Within MACE-MPA-0+D3(BJ) (machine-learned potential), a selenium-on-oxygen substitution (site 2 of 4) in BiIO4 (space group Pca21) (site fraction 1/16) is found to have a substitution energy E_sub of 2.90 eV.
Within SevenNet-0 (machine-learned potential), S substituting for F in LiBiF4 (space group I41/a) (1 in 16) is found to have a substitution energy E_sub of 4.89 eV.